Computed values

1. Cs$_2$SiH$_6$ (space group Fm$\bar{3}$m, No. 225): r²SCAN modulus of elasticity in shear 9 GPa, Young's modulus (Y) 22 GPa
2. Ca$_2$NI (space group R$\bar{3}$m, No. 166): r2SCAN+rVV10 modulus of elasticity in shear 38 GPa, Young's modulus (Y) 94 GPa